Calculated properties

Within DD-PBE0 on HSE06 geometries, an Y dopant on an Al site adjacent to an Y dopant on an Al site (YAl–YAl) in wurtzite AlN (P6_3mc) (charge -1, spin 1/2, about Cs symmetry, nucleus: Al with 4 N at 1.85 to 1.90 Å, 3.18 Å from the atom with the most spin, mean of 2 alike) is found to have an e²qQ/h of ²⁷Al of -2.71 MHz and a N↑ − N↓ in the atom's Voronoi cell of 0.005 electrons. A H interstitial adjacent to a H interstitial (H_i–H_i) in theta-Al2O3 (charge -1, spin 1/2, about C1 symmetry, nucleus: Al with 4 O at 1.76 to 1.83 Å and 1 H at 2.00 Å, 2.0 Å from the atom with the most spin) was studied in r²SCAN on HSE06 geometries (remark: this charge is never the stable one), where its e²qQ/h of ²⁷Al equals 5.68 MHz and its N↑ − N↓ in the atom's Voronoi cell equals 0.030 electrons.